Relaxed structures from a DFT study of Ni at the coincidence interface of Cu(111) with N-terminated wurtzite AlN(000-1)

They can include metastable forms and reference structures, such as a clean host or a free molecule. Learned potentials proposed many of the starting structures, and made any amorphous part.

A slab (Al36Cu87N36Ni, net moment 5.9 μB), relaxed in r2SCAN with the first 31 atoms held:
160
Lattice="8.849 2.1896 0 -6.3207 6.5687 0 0 0 35.87" pbc="T T F"
N 1.267 1.196 14.029
N 4.219 1.945 14.029
N 7.164 2.667 14.021
N -0.851 3.387 14.015
N 2.095 4.127 14.029
N 5.051 4.865 14.015
N -2.94 5.584 14.015
N -0.003 6.316 14.021
N 2.949 7.043 14.021
Al 0.829 2.896 14.648
Al 3.787 3.656 14.648
Al -3.355 7.284 14.648
Al -4.211 4.38 14.658
Al 6.729 4.367 14.658
Al -1.257 5.089 14.658
Al 1.676 5.836 14.672
Al -0.412 8.021 14.672
Al 2.525 8.737 14.672
Cu -0.004 0.984 17.049
Cu 6.314 3.134 16.995
Cu -1.249 3.168 16.955
Cu -2.552 5.348 16.955
Cu 0.017 5.346 16.995
Cu 2.546 5.334 17.049
Cu 5.061 5.319 16.955
Cu -5.071 5.355 16.995
Cu -1.282 7.519 17.049
Cu 1.263 7.531 16.978
Cu 2.513 0.97 17.111
Cu 3.792 3.136 17.111
Cu 1.276 3.161 17.111
N 0.842 2.909 6.502
N 4.634 6.559 6.502
N -0.423 8.018 6.501
N 3.791 3.639 6.729
N 6.741 4.369 6.729
N -1.265 5.098 6.729
N 1.684 5.828 6.728
N -3.372 7.288 6.729
N 2.527 8.749 6.728
Al 1.244 1.284 7.069
Al 4.29 1.914 7.069
Al 7.104 2.61 7.066
Al -0.767 3.373 7.067
Al 2.048 4.07 7.069
Al 5.035 4.933 7.067
Al -3.008 5.53 7.067
Al -0.02 6.393 7.066
Al 3.025 7.023 7.066
N 1.265 1.201 9.017
N 4.208 1.938 9.017
N 7.166 2.669 9.015
N -0.848 3.396 9.016
N 2.109 4.129 9.017
N 5.055 4.851 9.016
N -2.946 5.59 9.016
N 0.001 6.31 9.015
N 2.943 7.047 9.014
Al 0.842 2.908 9.585
Al 3.79 3.639 9.597
Al 6.74 4.368 9.592
Al -1.264 5.098 9.592
Al 1.685 5.829 9.594
Al 4.634 6.56 9.58
Al -3.372 7.289 9.596
Al -0.422 8.018 9.583
Al 2.527 8.748 9.595
N 0.842 2.907 11.512
N 3.789 3.64 11.519
N 6.738 4.367 11.512
N -1.262 5.097 11.512
N 1.685 5.829 11.515
N 4.634 6.562 11.505
N -3.37 7.289 11.519
N -0.423 8.017 11.508
N 2.526 8.748 11.515
Al 1.263 1.203 12.104
Al 4.216 1.938 12.104
Al 7.161 2.665 12.1
Al -0.847 3.392 12.094
Al 2.102 4.127 12.104
Al 5.054 4.86 12.094
Al -2.947 5.584 12.094
Al 0 6.315 12.099
Al 2.949 7.046 12.099
Cu -0.011 2.424 19.117
Cu 5.069 2.41 19.134
Cu 7.581 2.41 19.109
Cu -3.803 4.604 19.064
Cu -1.268 4.618 19.064
Cu 1.263 4.625 19.133
Cu 3.799 4.611 19.121
Cu 6.326 4.605 19.066
Cu -5.076 6.79 19.129
Cu -2.532 6.79 19.119
Cu 0.006 6.8 19.11
Cu 2.521 6.801 19.109
Cu 2.526 2.419 19.161
Cu -2.536 3.875 21.133
Cu -1.279 1.681 21.159
Cu 1.25 1.681 21.178
Cu 3.793 1.683 21.187
Cu 6.321 1.68 21.184
Cu -0.016 3.876 21.161
Cu 2.522 3.88 21.187
Cu 5.057 3.878 21.169
Cu -3.798 6.058 21.161
Cu -1.267 6.061 21.161
Cu 1.261 6.068 21.181
Cu 3.791 6.068 21.163
Cu 2.519 8.248 21.179
Cu -0.016 0.947 23.231
Cu 2.517 0.952 23.227
Cu -1.283 3.138 23.22
Cu 1.249 3.143 23.226
Cu 3.789 3.147 23.241
Cu 6.312 3.141 23.246
Cu -5.062 5.329 23.236
Cu -2.539 5.33 23.222
Cu -0.009 5.333 23.227
Cu 2.527 5.337 23.241
Cu 5.053 5.334 23.234
Cu -1.27 7.521 23.242
Cu 1.259 7.518 23.254
Cu -0.022 2.401 25.274
Cu 2.512 2.409 25.279
Cu 5.048 2.414 25.313
Cu 7.579 2.402 25.312
Cu -3.805 4.592 25.307
Cu -1.284 4.594 25.274
Cu 1.251 4.601 25.28
Cu 3.792 4.603 25.308
Cu 6.306 4.591 25.314
Cu -5.071 6.78 25.29
Cu -2.55 6.786 25.285
Cu -0.013 6.791 25.301
Cu 2.532 6.785 25.315
Cu 1.244 1.663 27.314
Cu 3.787 1.673 27.329
Cu -0.012 3.863 27.306
Cu 2.524 3.869 27.317
Cu -1.277 6.051 27.316
Cu 1.261 6.065 27.333
Cu -1.304 1.663 27.371
Cu 6.308 1.713 27.386
Cu -2.564 3.845 27.369
Cu 5.051 3.878 27.432
Cu -3.828 6.029 27.36
Cu 3.803 6.05 27.433
Cu 2.536 8.226 27.391
Cu 2.493 0.943 29.341
Cu -0.009 0.96 29.322
Ni 1.222 3.108 29.296
Cu 3.67 3.088 29.332
Cu -1.217 3.165 29.32
Cu 2.418 5.249 29.336
Cu -2.502 5.341 29.31
Cu -1.307 7.503 29.349
Cu 1.231 7.489 29.329
Cu -0.023 5.32 29.385

A slab (Al36Cu87N36Ni, net moment 5.9 μB), relaxed in r2SCAN with the first 31 atoms held:
160
Lattice="8.849 2.1896 0 -6.3207 6.5687 0 0 0 35.87" pbc="T T F"
N 1.267 1.196 14.029
N 4.219 1.945 14.029
N 7.164 2.667 14.021
N -0.851 3.387 14.015
N 2.095 4.127 14.029
N 5.051 4.865 14.015
N -2.94 5.584 14.015
N -0.003 6.316 14.021
N 2.949 7.043 14.021
Al 0.829 2.896 14.648
Al 3.787 3.656 14.648
Al -3.355 7.284 14.648
Al -4.211 4.38 14.658
Al 6.729 4.367 14.658
Al -1.257 5.089 14.658
Al 1.676 5.836 14.672
Al -0.412 8.021 14.672
Al 2.525 8.737 14.672
Cu -0.004 0.984 17.049
Cu 6.314 3.134 16.995
Cu -1.249 3.168 16.955
Cu -2.552 5.348 16.955
Cu 0.017 5.346 16.995
Cu 2.546 5.334 17.049
Cu 5.061 5.319 16.955
Cu -5.071 5.355 16.995
Cu -1.282 7.519 17.049
Cu 1.263 7.531 16.978
Cu 2.513 0.97 17.111
Cu 3.792 3.136 17.111
Cu 1.276 3.161 17.111
N 0.842 2.909 6.502
N 4.634 6.559 6.502
N -0.423 8.018 6.501
N 3.791 3.639 6.729
N 6.741 4.369 6.729
N -1.265 5.098 6.728
N 1.685 5.828 6.728
N -3.372 7.289 6.729
N 2.527 8.748 6.728
Al 1.244 1.284 7.069
Al 4.29 1.914 7.068
Al 7.104 2.61 7.066
Al -0.766 3.373 7.068
Al 2.048 4.07 7.069
Al 5.036 4.933 7.067
Al -3.008 5.53 7.067
Al -0.021 6.393 7.066
Al 3.026 7.023 7.066
N 1.265 1.201 9.018
N 4.208 1.938 9.017
N 7.166 2.669 9.015
N -0.849 3.396 9.017
N 2.109 4.129 9.017
N 5.055 4.85 9.016
N -2.946 5.59 9.016
N 0.001 6.31 9.015
N 2.943 7.047 9.015
Al 0.842 2.908 9.585
Al 3.79 3.639 9.596
Al 6.74 4.368 9.592
Al -1.264 5.098 9.592
Al 1.685 5.829 9.595
Al 4.634 6.56 9.579
Al -3.372 7.289 9.597
Al -0.423 8.018 9.582
Al 2.527 8.748 9.595
N 0.842 2.907 11.512
N 3.789 3.64 11.519
N 6.738 4.367 11.512
N -1.262 5.097 11.512
N 1.685 5.829 11.515
N 4.634 6.562 11.504
N -3.37 7.29 11.519
N -0.423 8.017 11.508
N 2.526 8.748 11.515
Al 1.263 1.203 12.104
Al 4.216 1.938 12.104
Al 7.161 2.665 12.099
Al -0.846 3.392 12.094
Al 2.102 4.127 12.104
Al 5.054 4.86 12.093
Al -2.947 5.584 12.094
Al 0 6.315 12.099
Al 2.95 7.046 12.099
Cu -0.008 2.426 19.12
Cu 5.068 2.409 19.133
Cu 7.582 2.412 19.109
Cu -3.802 4.605 19.063
Cu -1.266 4.618 19.063
Cu 1.265 4.627 19.133
Cu 3.8 4.612 19.12
Cu 6.327 4.605 19.063
Cu -5.074 6.793 19.132
Cu -2.532 6.79 19.12
Cu 0.006 6.802 19.11
Cu 2.521 6.805 19.11
Cu 2.527 2.42 19.165
Cu -2.533 3.875 21.125
Cu -1.276 1.681 21.16
Cu 1.253 1.684 21.189
Cu 3.793 1.68 21.189
Cu 6.321 1.681 21.182
Cu -0.009 3.88 21.163
Cu 2.526 3.883 21.189
Cu 5.058 3.878 21.164
Cu -3.797 6.058 21.163
Cu -1.261 6.06 21.16
Cu 1.262 6.072 21.182
Cu 3.788 6.073 21.161
Cu 2.519 8.254 21.183
Cu -0.013 0.954 23.244
Cu 2.518 0.95 23.242
Cu -1.274 3.146 23.212
Cu 3.793 3.142 23.237
Cu 6.315 3.141 23.239
Cu 1.258 3.151 23.239
Cu -5.067 5.338 23.241
Cu -2.532 5.331 23.21
Cu -0.001 5.337 23.24
Cu 2.524 5.342 23.243
Cu 5.052 5.339 23.211
Cu -1.264 7.518 23.241
Cu 1.257 7.524 23.256
Cu -0.01 2.417 25.28
Cu 2.521 2.411 25.294
Cu 5.059 2.404 25.311
Cu 7.581 2.397 25.321
Cu -3.796 4.605 25.271
Cu -1.27 4.601 25.274
Cu 1.256 4.611 25.315
Cu 3.789 4.598 25.278
Cu 6.309 4.601 25.271
Cu -5.072 6.784 25.318
Cu -2.534 6.784 25.283
Cu -0.003 6.793 25.329
Cu 2.507 6.793 25.323
Cu -1.29 1.67 27.304
Cu 1.239 1.688 27.336
Cu 3.795 1.657 27.332
Cu -2.53 3.874 27.319
Cu 2.532 3.883 27.335
Ni -1.266 6.048 27.291
Cu 3.793 6.074 27.297
Cu 6.305 1.696 27.437
Cu -0.027 3.872 27.359
Cu 5.05 3.881 27.358
Cu -3.768 6.055 27.365
Cu 1.217 6.036 27.454
Cu 2.562 8.233 27.452
Cu 2.444 0.951 29.335
Cu -0.131 1.113 29.323
Cu 3.831 3.084 29.332
Cu 1.284 3.214 29.333
Cu -3.854 4.535 29.302
Cu 6.393 4.593 29.305
Cu -1.307 4.701 29.288
Cu 2.729 5.365 29.318
Cu -1.351 7.309 29.3
Cu 1.26 7.53 29.371

A slab (Al36Cu87N36Ni, net moment 5.9 μB), relaxed in r2SCAN with the first 31 atoms held:
160
Lattice="8.849 2.1896 0 -6.3207 6.5687 0 0 0 35.87" pbc="T T F"
N 1.267 1.196 14.029
N 4.219 1.945 14.029
N 7.164 2.667 14.021
N -0.851 3.387 14.015
N 2.095 4.127 14.029
N 5.051 4.865 14.015
N -2.94 5.584 14.015
N -0.003 6.316 14.021
N 2.949 7.043 14.021
Al 0.829 2.896 14.648
Al 3.787 3.656 14.648
Al -3.355 7.284 14.648
Al -4.211 4.38 14.658
Al 6.729 4.367 14.658
Al -1.257 5.089 14.658
Al 1.676 5.836 14.672
Al -0.412 8.021 14.672
Al 2.525 8.737 14.672
Cu -0.004 0.984 17.049
Cu 6.314 3.134 16.995
Cu -1.249 3.168 16.955
Cu -2.552 5.348 16.955
Cu 0.017 5.346 16.995
Cu 2.546 5.334 17.049
Cu 5.061 5.319 16.955
Cu -5.071 5.355 16.995
Cu -1.282 7.519 17.049
Cu 1.263 7.531 16.978
Cu 2.513 0.97 17.111
Cu 3.792 3.136 17.111
Cu 1.276 3.161 17.111
N 0.842 2.909 6.502
N 4.634 6.559 6.502
N -0.423 8.018 6.501
N 3.791 3.639 6.729
N 6.741 4.369 6.729
N -1.265 5.098 6.729
N 1.684 5.828 6.728
N -3.372 7.288 6.729
N 2.527 8.748 6.728
Al 1.244 1.284 7.069
Al 4.29 1.914 7.069
Al 7.104 2.61 7.066
Al -0.767 3.373 7.068
Al 2.048 4.07 7.069
Al 5.036 4.933 7.067
Al -3.008 5.53 7.067
Al -0.02 6.393 7.066
Al 3.025 7.023 7.066
N 1.265 1.201 9.018
N 4.208 1.938 9.017
N 7.166 2.669 9.015
N -0.848 3.396 9.016
N 2.109 4.128 9.018
N 5.055 4.851 9.016
N -2.947 5.59 9.016
N 0.001 6.31 9.015
N 2.943 7.047 9.015
Al 0.842 2.908 9.585
Al 3.79 3.639 9.596
Al 6.74 4.368 9.592
Al -1.264 5.098 9.592
Al 1.685 5.829 9.595
Al 4.634 6.56 9.58
Al -3.372 7.289 9.596
Al -0.423 8.018 9.583
Al 2.527 8.748 9.594
N 0.841 2.907 11.512
N 3.789 3.64 11.519
N 6.738 4.367 11.511
N -1.262 5.097 11.512
N 1.685 5.829 11.515
N 4.634 6.562 11.505
N -3.37 7.29 11.519
N -0.423 8.017 11.508
N 2.526 8.748 11.515
Al 1.263 1.203 12.104
Al 4.216 1.938 12.104
Al 7.161 2.665 12.099
Al -0.847 3.392 12.094
Al 2.102 4.127 12.104
Al 5.054 4.86 12.094
Al -2.947 5.584 12.094
Al 0 6.315 12.099
Al 2.949 7.046 12.099
Cu -0.01 2.424 19.119
Cu 5.068 2.41 19.133
Cu 7.58 2.412 19.11
Cu -3.803 4.605 19.066
Cu -1.268 4.618 19.066
Cu 1.262 4.626 19.131
Cu 3.799 4.613 19.118
Cu 6.326 4.606 19.065
Cu -5.076 6.791 19.133
Cu -2.534 6.79 19.121
Cu 0.003 6.801 19.11
Cu 2.519 6.804 19.108
Cu 2.525 2.419 19.161
Cu -2.536 3.876 21.135
Cu -1.276 1.684 21.162
Cu 1.254 1.681 21.186
Cu 3.792 1.682 21.188
Cu 6.316 1.68 21.181
Cu -0.013 3.877 21.162
Cu 2.521 3.883 21.182
Cu 5.055 3.882 21.165
Cu -3.799 6.057 21.169
Cu -1.268 6.058 21.163
Cu 1.257 6.069 21.18
Cu 3.787 6.073 21.161
Cu 2.515 8.25 21.182
Cu 2.52 0.95 23.243
Cu -0.014 0.953 23.238
Cu -1.276 3.147 23.221
Cu 1.257 3.145 23.231
Cu 3.787 3.148 23.23
Cu 6.309 3.143 23.231
Cu -5.069 5.335 23.244
Cu -2.539 5.331 23.236
Cu -0.013 5.331 23.236
Cu 2.52 5.34 23.235
Cu 5.048 5.344 23.223
Cu -1.275 7.514 23.244
Cu 1.249 7.521 23.251
Cu -0.006 2.417 25.28
Cu 2.527 2.409 25.293
Cu 5.039 2.404 25.294
Cu 7.575 2.407 25.299
Cu -3.811 4.604 25.313
Cu -1.283 4.603 25.304
Cu 1.25 4.603 25.292
Cu 3.78 4.609 25.28
Cu 6.308 4.605 25.274
Cu -5.067 6.783 25.306
Cu -2.545 6.783 25.317
Cu -0.022 6.775 25.311
Cu 2.507 6.786 25.312
Cu -1.272 1.681 27.31
Cu 1.259 1.674 27.322
Ni 3.782 1.66 27.331
Cu 6.308 1.667 27.328
Cu 2.514 3.872 27.321
Cu 5.043 3.859 27.311
Cu -2.545 3.895 27.362
Cu -0.024 3.903 27.354
Cu -3.791 6.05 27.422
Cu -1.299 6.048 27.421
Cu 1.223 6.049 27.387
Cu 3.783 6.085 27.367
Cu 2.551 8.229 27.378
Cu -0.002 0.977 29.344
Cu 2.526 1.056 29.313
Cu -1.278 3.096 29.308
Cu 1.242 3.163 29.34
Cu 2.523 5.332 29.321
Cu 5.052 5.273 29.314
Cu 1.248 7.548 29.326
Cu -1.285 7.629 29.316
Cu 6.332 3.147 29.384
Cu 3.773 3.175 29.36

A slab (Al36Cu87N36Ni, net moment 5.9 μB), relaxed in r2SCAN with the first 31 atoms held:
160
Lattice="8.849 2.1896 0 -6.3207 6.5687 0 0 0 35.87" pbc="T T F"
N 1.267 1.196 14.029
N 4.219 1.945 14.029
N 7.164 2.667 14.021
N -0.851 3.387 14.015
N 2.095 4.127 14.029
N 5.051 4.865 14.015
N -2.94 5.584 14.015
N -0.003 6.316 14.021
N 2.949 7.043 14.021
Al 0.829 2.896 14.648
Al 3.787 3.656 14.648
Al -3.355 7.284 14.648
Al -4.211 4.38 14.658
Al 6.729 4.367 14.658
Al -1.257 5.089 14.658
Al 1.676 5.836 14.672
Al -0.412 8.021 14.672
Al 2.525 8.737 14.672
Cu -0.004 0.984 17.049
Cu 6.314 3.134 16.995
Cu -1.249 3.168 16.955
Cu -2.552 5.348 16.955
Cu 0.017 5.346 16.995
Cu 2.546 5.334 17.049
Cu 5.061 5.319 16.955
Cu -5.071 5.355 16.995
Cu -1.282 7.519 17.049
Cu 1.263 7.531 16.978
Cu 2.513 0.97 17.111
Cu 3.792 3.136 17.111
Cu 1.276 3.161 17.111
N 0.842 2.909 6.502
N 4.634 6.559 6.502
N -0.423 8.018 6.501
N 3.791 3.639 6.729
N 6.741 4.369 6.729
N -1.265 5.098 6.729
N 1.684 5.828 6.728
N -3.372 7.288 6.729
N 2.527 8.748 6.728
Al 1.244 1.284 7.069
Al 4.29 1.914 7.068
Al 7.104 2.61 7.066
Al -0.767 3.373 7.067
Al 2.048 4.07 7.069
Al 5.036 4.933 7.067
Al -3.008 5.53 7.067
Al -0.02 6.393 7.066
Al 3.025 7.023 7.066
N 1.265 1.201 9.017
N 4.208 1.938 9.017
N 7.166 2.669 9.015
N -0.848 3.396 9.016
N 2.109 4.128 9.017
N 5.055 4.851 9.016
N -2.947 5.59 9.016
N 0.001 6.31 9.015
N 2.943 7.047 9.015
Al 0.842 2.908 9.585
Al 3.79 3.639 9.596
Al 6.74 4.368 9.592
Al -1.264 5.098 9.592
Al 1.685 5.829 9.594
Al 4.634 6.56 9.58
Al -3.372 7.289 9.596
Al -0.423 8.018 9.583
Al 2.527 8.748 9.594
N 0.841 2.907 11.512
N 3.789 3.64 11.519
N 6.738 4.367 11.511
N -1.262 5.097 11.512
N 1.685 5.829 11.515
N 4.634 6.562 11.505
N -3.37 7.29 11.519
N -0.423 8.017 11.508
N 2.526 8.748 11.515
Al 1.263 1.203 12.104
Al 4.216 1.938 12.104
Al 7.161 2.665 12.099
Al -0.847 3.392 12.094
Al 2.102 4.127 12.104
Al 5.054 4.86 12.094
Al -2.947 5.584 12.094
Al 0 6.315 12.099
Al 2.949 7.046 12.099
Cu -0.01 2.425 19.119
Cu 5.067 2.41 19.132
Cu 7.58 2.412 19.111
Cu -3.803 4.606 19.065
Cu -1.268 4.619 19.065
Cu 1.263 4.627 19.13
Cu 3.799 4.614 19.118
Cu 6.327 4.606 19.064
Cu -5.076 6.791 19.133
Cu -2.535 6.79 19.122
Cu 0.002 6.802 19.11
Cu 2.519 6.804 19.109
Cu 2.525 2.419 19.162
Cu -2.536 3.877 21.132
Cu -1.276 1.684 21.161
Cu 1.253 1.682 21.186
Cu 3.792 1.682 21.188
Cu 6.316 1.681 21.182
Cu -0.013 3.879 21.16
Cu 2.522 3.886 21.181
Cu 5.055 3.882 21.163
Cu -3.8 6.059 21.17
Cu -1.269 6.059 21.164
Cu 1.255 6.072 21.18
Cu 3.786 6.074 21.161
Cu 2.515 8.252 21.185
Cu 2.519 0.95 23.245
Cu -0.012 0.957 23.242
Cu -1.275 3.149 23.217
Cu 1.256 3.148 23.228
Cu 3.787 3.149 23.228
Cu 6.311 3.146 23.228
Cu -5.07 5.337 23.247
Cu -2.54 5.33 23.235
Cu -0.013 5.334 23.236
Cu 2.517 5.343 23.236
Cu 5.047 5.346 23.22
Cu -1.275 7.516 23.246
Cu 1.249 7.523 23.254
Cu -0.007 2.427 25.283
Cu 2.522 2.414 25.284
Cu 5.046 2.411 25.288
Cu 7.576 2.41 25.3
Cu -3.811 4.607 25.311
Cu -1.277 4.604 25.304
Cu 1.245 4.606 25.293
Cu 3.78 4.612 25.278
Cu 6.309 4.61 25.267
Cu -5.067 6.785 25.314
Cu -2.542 6.775 25.317
Cu -0.023 6.777 25.318
Cu 2.503 6.788 25.316
Cu -1.271 1.69 27.305
Cu 1.244 1.685 27.324
Cu 3.783 1.667 27.327
Cu 6.317 1.668 27.333
Cu -2.531 3.902 27.349
Ni -0.023 3.89 27.324
Cu 2.502 3.889 27.317
Cu 5.047 3.877 27.308
Cu -3.795 6.046 27.437
Cu -1.279 6.021 27.446
Cu 1.213 6.035 27.401
Cu 3.787 6.09 27.362
Cu 2.551 8.228 27.387
Cu -0.008 0.991 29.347
Cu 2.514 1.078 29.329
Cu -1.264 3.128 29.281
Cu 1.235 3.193 29.31
Cu 5.065 5.293 29.307
Cu 2.538 5.352 29.321
Cu -1.283 7.639 29.333
Cu 1.246 7.559 29.332
Cu 3.773 3.194 29.38
Cu 6.331 3.166 29.379

A slab (Al36Cu88N36Ni, net moment 5.9 μB), relaxed in r2SCAN with the first 31 atoms held:
161
Lattice="8.849 2.1896 0 -6.3207 6.5687 0 0 0 35.87" pbc="T T F"
N 1.267 1.196 14.029
N 4.219 1.945 14.029
N 7.164 2.667 14.021
N -0.851 3.387 14.015
N 2.095 4.127 14.029
N 5.051 4.865 14.015
N -2.94 5.584 14.015
N -0.003 6.316 14.021
N 2.949 7.043 14.021
Al 0.829 2.896 14.648
Al 3.787 3.656 14.648
Al -3.355 7.284 14.648
Al -4.211 4.38 14.658
Al 6.729 4.367 14.658
Al -1.257 5.089 14.658
Al 1.676 5.836 14.672
Al -0.412 8.021 14.672
Al 2.525 8.737 14.672
Cu -0.004 0.984 17.049
Cu 6.314 3.134 16.995
Cu -1.249 3.168 16.955
Cu -2.552 5.348 16.955
Cu 0.017 5.346 16.995
Cu 2.546 5.334 17.049
Cu 5.061 5.319 16.955
Cu -5.071 5.355 16.995
Cu -1.282 7.519 17.049
Cu 1.263 7.531 16.978
Cu 2.513 0.97 17.111
Cu 3.792 3.136 17.111
Cu 1.276 3.161 17.111
Ni 0.01 6.268 5.25
N 0.843 2.906 6.485
N -1.174 5.19 6.496
N 1.562 5.867 6.495
N 4.636 6.553 6.524
N -0.391 7.891 6.475
N 3.789 3.631 6.7
N 6.746 4.363 6.699
N -3.372 7.277 6.694
N 2.533 8.738 6.694
Al 4.286 1.894 7.046
Al 7.117 2.595 7.044
Al -0.78 3.45 6.972
Al 2.024 4.145 6.973
Al -2.924 5.517 6.986
Al 2.957 6.972 6.985
Al 1.245 1.28 7.057
Al 5.039 4.921 7.079
Al 0 6.312 7.418
N 1.265 1.2 9.002
N 4.229 1.931 8.991
N 7.151 2.652 8.989
N -0.853 3.409 8.973
N 2.107 4.143 8.974
N 5.056 4.847 9.013
N -2.93 5.589 8.979
N 2.929 7.039 8.978
N -0.001 6.317 9.217
Al 0.84 2.919 9.542
Al -4.218 4.383 9.534
Al -2.1 2.182 9.564
Al 3.78 3.638 9.568
Al -1.294 5.07 9.642
Al 1.724 5.818 9.645
Al -3.368 7.28 9.57
Al 2.528 8.738 9.568
Al 5.891 1.48 9.665
N 0.841 2.91 11.492
N 3.787 3.636 11.502
N 6.742 4.365 11.495
N -1.273 5.086 11.542
N 1.7 5.824 11.545
N 4.633 6.565 11.483
N -3.367 7.29 11.504
N 2.523 8.747 11.5
N 5.894 1.463 11.552
Al 1.263 1.206 12.086
Al 4.205 1.942 12.114
Al 7.168 2.674 12.109
Al -0.844 3.383 12.097
Al 2.105 4.117 12.107
Al 5.053 4.862 12.075
Al -2.957 5.583 12.097
Al 0.001 6.311 12.098
Al 2.958 7.05 12.102
Cu -0.01 2.425 19.12
Cu 5.067 2.408 19.133
Cu 7.581 2.411 19.109
Cu -3.804 4.604 19.062
Cu -1.267 4.617 19.063
Cu 1.264 4.626 19.133
Cu 3.798 4.611 19.121
Cu 6.326 4.604 19.063
Cu -5.075 6.792 19.132
Cu -2.533 6.789 19.121
Cu 0.004 6.801 19.11
Cu 2.52 6.803 19.11
Cu 2.526 2.419 19.165
Cu -2.536 3.873 21.125
Cu -1.279 1.679 21.159
Cu 1.25 1.681 21.188
Cu 3.791 1.678 21.189
Cu 6.318 1.678 21.183
Cu -0.012 3.877 21.164
Cu 2.523 3.881 21.189
Cu 5.055 3.875 21.165
Cu -3.801 6.056 21.164
Cu -1.264 6.057 21.16
Cu 1.259 6.069 21.183
Cu 3.786 6.071 21.16
Cu 2.516 8.25 21.182
Cu -0.018 0.949 23.242
Cu 2.513 0.948 23.24
Cu -1.278 3.141 23.21
Cu 1.254 3.148 23.239
Cu 3.788 3.139 23.239
Cu 6.311 3.136 23.24
Cu -5.071 5.333 23.242
Cu -2.536 5.327 23.211
Cu -0.006 5.334 23.242
Cu 2.521 5.34 23.242
Cu 5.048 5.335 23.211
Cu -1.268 7.514 23.242
Cu 1.254 7.52 23.258
Cu -0.014 2.409 25.277
Cu 2.515 2.407 25.297
Cu 5.052 2.398 25.312
Cu 7.574 2.394 25.326
Cu -3.802 4.599 25.273
Cu -1.276 4.591 25.273
Cu 1.253 4.609 25.313
Cu 3.783 4.597 25.277
Cu 6.304 4.597 25.271
Cu -5.08 6.781 25.314
Cu -2.543 6.782 25.28
Cu -0.005 6.793 25.33
Cu 2.504 6.79 25.329
Cu -1.3 1.673 27.309
Cu 1.233 1.677 27.338
Cu 3.785 1.653 27.339
Cu -2.54 3.86 27.328
Cu -0.016 3.85 27.346
Cu 2.531 3.877 27.338
Cu 5.036 3.872 27.346
Cu -1.268 6.029 27.315
Cu 3.792 6.071 27.311
Cu -3.793 6.051 27.353
Cu 6.301 1.704 27.454
Cu 1.226 6.03 27.458
Cu 2.546 8.231 27.457
Cu 2.438 0.935 29.336
Cu -0.146 1.119 29.327
Cu 3.833 3.076 29.335
Cu 1.278 3.213 29.336
Cu -3.828 4.571 29.308
Cu -1.267 4.607 29.308
Cu 6.329 4.563 29.308
Cu 2.728 5.356 29.328
Cu -1.357 7.313 29.328
Cu 1.249 7.517 29.381
